Within HSE, Y on Hf's site in HfO2 (P42/nmc) is found to have a displacement of the Y atom from the lattice site (charge +1) of 0.11 Å.